gas-phase ligand exchange Hf(N(CH3)2)4 + AlCl3 → Hf(N(CH3)2)3Cl + Al(N(CH3)2)Cl2 by collision theory for hard spheres 5 Å across (remark: not checked against measurements; no saddle was found, and the real rate may be far lower; the pair may be trapped as a complex) → log10 of an upper limit on the rate constant (cm³ molecule⁻¹ s⁻¹) at 100 °C in the high-pressure limit -9.6, log10 of an upper limit on the rate constant (cm³ molecule⁻¹ s⁻¹) at 200 °C in the high-pressure limit -9.6, log10 of an upper limit on the rate constant (cm³ molecule⁻¹ s⁻¹) at 300 °C in the high-pressure limit -9.6, log10 of an upper limit on the rate constant (cm³ molecule⁻¹ s⁻¹) at 400 °C in the high-pressure limit -9.5
homogeneous gas reaction in which Ta(C2H5)F4 and Zn(C2H5)2 swap ligands to yield Ta(C2H5)2F3 and Zn(C2H5)F by collision-limit rate theory on r²SCAN-D4//ωB97X-D3(BJ) (remark: not checked against measurements; no saddle was found, and the real rate may be far lower; one step's saddle wasn't found in DFT) → log10 of an upper limit on the rate constant (cm³ molecule⁻¹ s⁻¹) at 100 °C in the high-pressure limit -18.4, log10 of an upper limit on the rate constant (cm³ molecule⁻¹ s⁻¹) at 200 °C in the high-pressure limit -16.5, log10 of an upper limit on the rate constant (cm³ molecule⁻¹ s⁻¹) at 300 °C in the high-pressure limit -15.2, log10 of an upper limit on the rate constant (cm³ molecule⁻¹ s⁻¹) at 400 °C in the high-pressure limit -14.4
reaction of TaH3Br2 with H2 to form TaH4Br and HBr in the gas phase by collision-limit rate theory on ωB97M-V//ωB97X-D3(BJ) (remark: this method missed its lab check on rates; no saddle was found, and the real rate may be far lower) → log10 of an upper limit on the rate constant (cm³ molecule⁻¹ s⁻¹) at 100 °C in the high-pressure limit -34.1, log10 of an upper limit on the rate constant (cm³ molecule⁻¹ s⁻¹) at 200 °C in the high-pressure limit -28.5, log10 of an upper limit on the rate constant (cm³ molecule⁻¹ s⁻¹) at 300 °C in the high-pressure limit -24.9, log10 of an upper limit on the rate constant (cm³ molecule⁻¹ s⁻¹) at 400 °C in the high-pressure limit -22.3
reaction of NiCl2 with H2O2 to form Ni(OOH)Cl and HCl in the gas phase by collision-limit rate theory on r²SCAN-D4//ωB97X-D3(BJ) (remark: the same calculation in ωB97M-V missed its lab check on rates; no saddle was found, and the real rate may be far lower) → log10 of an upper limit on the rate constant (cm³ molecule⁻¹ s⁻¹) at 100 °C in the high-pressure limit -13.1, log10 of an upper limit on the rate constant (cm³ molecule⁻¹ s⁻¹) at 200 °C in the high-pressure limit -12.2, log10 of an upper limit on the rate constant (cm³ molecule⁻¹ s⁻¹) at 300 °C in the high-pressure limit -11.6, log10 of an upper limit on the rate constant (cm³ molecule⁻¹ s⁻¹) at 400 °C in the high-pressure limit -11.1
reaction of InF3 with H2O2 to form In(OOH)F2 and HF in the gas phase by collision-limit rate theory on r²SCAN-D4//ωB97X-D3(BJ) (remark: the same calculation in ωB97M-V missed its lab check on rates; no saddle was found, and the real rate may be far lower) → log10 of an upper limit on the rate constant (cm³ molecule⁻¹ s⁻¹) at 100 °C in the high-pressure limit -12.3, log10 of an upper limit on the rate constant (cm³ molecule⁻¹ s⁻¹) at 200 °C in the high-pressure limit -11.7, log10 of an upper limit on the rate constant (cm³ molecule⁻¹ s⁻¹) at 300 °C in the high-pressure limit -11.2, log10 of an upper limit on the rate constant (cm³ molecule⁻¹ s⁻¹) at 400 °C in the high-pressure limit -10.9
reaction of Ga(CH3O)F2 with CH3OH to form Ga(CH3O)2F and HF in the gas phase by collision-limit rate theory on PBE0-D3(BJ)//ωB97X-D3(BJ) (remark: the same calculation in ωB97M-V missed its lab check on rates; no saddle was found, and the real rate may be far lower) → log10 of an upper limit on the rate constant (cm³ molecule⁻¹ s⁻¹) at 100 °C in the high-pressure limit -13.9, log10 of an upper limit on the rate constant (cm³ molecule⁻¹ s⁻¹) at 200 °C in the high-pressure limit -13.2, log10 of an upper limit on the rate constant (cm³ molecule⁻¹ s⁻¹) at 300 °C in the high-pressure limit -12.7, log10 of an upper limit on the rate constant (cm³ molecule⁻¹ s⁻¹) at 400 °C in the high-pressure limit -12.4
homogeneous gas reaction in which NiCl2 and Ga(CH3)3 swap ligands to yield Ni(CH3)Cl and Ga(CH3)2Cl by collision-limit rate theory on r²SCAN-D4//ωB97X-D3(BJ) (remark: not checked against measurements; no saddle was found, and the real rate may be far lower; the pair may be trapped as a complex) → log10 of an upper limit on the rate constant (cm³ molecule⁻¹ s⁻¹) at 100 °C in the high-pressure limit -10.2, log10 of an upper limit on the rate constant (cm³ molecule⁻¹ s⁻¹) at 200 °C in the high-pressure limit -9.9, log10 of an upper limit on the rate constant (cm³ molecule⁻¹ s⁻¹) at 300 °C in the high-pressure limit -9.7, log10 of an upper limit on the rate constant (cm³ molecule⁻¹ s⁻¹) at 400 °C in the high-pressure limit -9.6
homogeneous gas reaction in which SnHCl and BH3 swap ligands to yield SnH2 and BH2Cl by collision-limit rate theory on r²SCAN-D4//ωB97X-D3(BJ) (remark: not checked against measurements; no saddle was found, and the real rate may be far lower; the pair may be trapped as a complex) → log10 of an upper limit on the rate constant (cm³ molecule⁻¹ s⁻¹) at 100 °C in the high-pressure limit -14.5, log10 of an upper limit on the rate constant (cm³ molecule⁻¹ s⁻¹) at 200 °C in the high-pressure limit -13.4, log10 of an upper limit on the rate constant (cm³ molecule⁻¹ s⁻¹) at 300 °C in the high-pressure limit -12.6, log10 of an upper limit on the rate constant (cm³ molecule⁻¹ s⁻¹) at 400 °C in the high-pressure limit -12.1
homogeneous gas reaction in which RhCl3 and In(CH3)3 swap ligands to yield Rh(CH3)Cl2 and In(CH3)2Cl by collision theory for hard spheres 5 Å across (remark: not checked against measurements; no saddle was found, and the real rate may be far lower; needs a change of spin, so may be far slower; the pair may be trapped as a complex) → decadic logarithm of an upper limit on the high-pressure rate constant k_∞ (cm³ molecule⁻¹ s⁻¹) on the triplet potential energy surface at 100 °C -9.6, decadic logarithm of an upper limit on the high-pressure rate constant k_∞ (cm³ molecule⁻¹ s⁻¹) on the triplet potential energy surface at 200 °C -9.6, decadic logarithm of an upper limit on the high-pressure rate constant k_∞ (cm³ molecule⁻¹ s⁻¹) on the triplet potential energy surface at 300 °C -9.5, decadic logarithm of an upper limit on the high-pressure rate constant k_∞ (cm³ molecule⁻¹ s⁻¹) on the triplet potential energy surface at 400 °C -9.5
homogeneous gas reaction in which ScBr3 and Ga(CH3)3 swap ligands to yield Sc(CH3)Br2 and Ga(CH3)2Br by collision-limit rate theory on ωB97M-V//ωB97X-D3(BJ) (remark: not checked against measurements; no saddle was found, and the real rate may be far lower) → log10 of an upper limit on the rate constant (cm³ molecule⁻¹ s⁻¹) at 100 °C in the high-pressure limit -15.8, log10 of an upper limit on the rate constant (cm³ molecule⁻¹ s⁻¹) at 200 °C in the high-pressure limit -14.1, log10 of an upper limit on the rate constant (cm³ molecule⁻¹ s⁻¹) at 300 °C in the high-pressure limit -13.0, log10 of an upper limit on the rate constant (cm³ molecule⁻¹ s⁻¹) at 400 °C in the high-pressure limit -12.2
gas-phase insertion pathway from MoCl5 + SiHCl to Mo(SiHCl2)Cl4 by collision theory for hard spheres 5 Å across (remark: not checked against measurements; no saddle was found, and the real rate may be far lower; may be far slower at low pressure) → log10 of an upper limit on the rate constant (cm³ molecule⁻¹ s⁻¹) at 100 °C in the high-pressure limit -9.5, log10 of an upper limit on the rate constant (cm³ molecule⁻¹ s⁻¹) at 200 °C in the high-pressure limit -9.5, log10 of an upper limit on the rate constant (cm³ molecule⁻¹ s⁻¹) at 300 °C in the high-pressure limit -9.4, log10 of an upper limit on the rate constant (cm³ molecule⁻¹ s⁻¹) at 400 °C in the high-pressure limit -9.4
the gas-phase abstraction Rh(EtCp)(chd) + F → Rh(cyclo[CH2CHCHCHCHCH])(EtCp) + HF, chd: 1,3-cyclohexadiene by collision theory for hard spheres 5 Å across (remark: not checked against measurements; no saddle was found, and the real rate may be far lower) → log10 of an upper limit on the rate constant (cm³ molecule⁻¹ s⁻¹) at 100 °C in the high-pressure limit -9.3, log10 of an upper limit on the rate constant (cm³ molecule⁻¹ s⁻¹) at 200 °C in the high-pressure limit -9.2, log10 of an upper limit on the rate constant (cm³ molecule⁻¹ s⁻¹) at 300 °C in the high-pressure limit -9.2, log10 of an upper limit on the rate constant (cm³ molecule⁻¹ s⁻¹) at 400 °C in the high-pressure limit -9.2